DFT results

Pb2HfTiO6 (Pmm2)
functional: DFT (PBE)
remark: doubtful
m_e*: 1.18 m₀

LiSbWO₆ (Imma, No. 74)
functional: DFT (PBEsol)
m_e*: 1.03 m₀

Ga₂Al₃As₅ (I4̄m2, No. 119), biaxially strained by -1.6% in the (001) plane
functional: revPBE+D3(BJ)
remark: doubtful
m_e*: 0.13 m₀

AlGa₃O₆ (R3, No. 146)
functional: DFT (PBE)
m_e*: 0.26 m₀

MgO
functional: PBE+D3
m_e*: 0.35 m₀

TiGeSi₂N₄O₂ (P1, No. 1), -1% [010] uniaxial strain
functional: DFT (PBE)
remark: doubtful
m_e*: 1.47 m₀

HfZrO4 (P-4m2), at 2 GPa
functional: DFT (PBE)
m_e*: 0.87 m₀

Ga4PAs3 (Cm)
functional: DFT (PBE)
m_e*: 0.03 m₀
experiment: GaP0.25As0.75 (alloy, F-43m): electron mass = 0.15 m_e (5.7e+18 carriers per cm³, 300 K, n-type, reflectivity and Faraday rotation)